Calculated properties

- Ru-Co-Sn compound RuCoSn₂ (#4): DFT-PBE (remark: doubtful) density of states within about 0.2 eV of the Fermi level 0.514 states/eV per atom, spin polarisation near the Fermi level -48.51 %
- thallium scandium telluride TlScTe₂ (#123), on the lattice of TlGaTe2: DFT-PBE (remark: doubtful) density of states within about 0.2 eV of the Fermi level 0.776 states/eV per atom, mean Fermi velocity 4.025 10⁵ m/s
- NiSi2 (Fm-3m), +5.4% shear strain between [001] and [110]: DFT-PBEsol density of states within about 0.2 eV of the Fermi level 0.307 states/eV per atom, mean Fermi velocity 6.298 10⁵ m/s, energy relative to the unstrained cell 9.133 meV/atom, shear stress 4.251 GPa
- HfZr2N3 (I4/mmm), +2% biaxial strain in the (100) plane: optB86b-vdW (remark: doubtful: the k-mesh, or the interpolation on it, may be too coarse) density of states within about 0.2 eV of the Fermi level 0.314 states/eV per atom
- vanadium selenide VSe₂, 2D sheet, +3% uniaxial strain along a shortest lattice vector: DFT-PBE density of states within about 0.2 eV of the Fermi level 0.483 states/eV per atom, spin polarisation near the Fermi level 0.64 %, largest spin moment on one atom 0.836 μB, energy relative to the unstrained cell 5.034 meV/atom, uniaxial stress, positive in tension 1.733 N/m
- TaTi3Si3Ge (Pmm2): DFT-PBEsol density of states within about 0.2 eV of the Fermi level 0.605 states/eV per atom
- TaVSe5 (I4mm), at 2 GPa: revPBE density of states within about 0.2 eV of the Fermi level 0.640 states/eV per atom, spin polarisation near the Fermi level 6.68 %
- ruthenium nickel germanide RuNi₃Ge₄ (#6), +2.4% uniaxial strain along [001]: DFT-PBEsol density of states within about 0.2 eV of the Fermi level 0.285 states/eV per atom, energy relative to the unstrained cell 3.743 meV/atom, uniaxial stress, positive in tension 3.815 GPa
- palladium silicide Pd₂Si (#194): AM05 density of states within about 0.2 eV of the Fermi level 0.451 states/eV per atom
- Ni3PdSi4 (Pm), +2.4% uniaxial strain along [010]: rSCAN density of states within about 0.2 eV of the Fermi level 0.267 states/eV per atom, energy relative to the unstrained cell 2.104 meV/atom, uniaxial stress, positive in tension 2.877 GPa
- nickel platinum sulfide NiPtS₂ (#164), on the lattice of PdPtS2: DFT-PBEsol density of states within about 0.2 eV of the Fermi level 0.618 states/eV per atom, mean Fermi velocity 3.185 10⁵ m/s
- scandium phosphide ScP (#225), on the lattice of ScAs: DFT-PBEsol density of states within about 0.2 eV of the Fermi level 0.131 states/eV per atom
- TiMoS4 (Pm), on the lattice of WMoS4: optB88-vdW density of states within about 0.2 eV of the Fermi level 0.569 states/eV per atom
- tantalum tungsten selenide TaWSe₄ (#187), +1.5% uniaxial strain along [11-20], other dimensions held: PBE+D3(BJ) density of states within about 0.2 eV of the Fermi level 0.419 states/eV per atom, energy relative to the unstrained cell 2.266 meV/atom, uniaxial stress, positive in tension 2.551 GPa
- copper gallium selenide CuGaSe₂ (#123): DFT-PBEsol density of states within about 0.2 eV of the Fermi level 0.397 states/eV per atom, mean Fermi velocity 7.689 10⁵ m/s
- B2 CdY (Pm-3m): DFT-PBEsol density of states within about 0.2 eV of the Fermi level 1.151 states/eV per atom, mean Fermi velocity 3.028 10⁵ m/s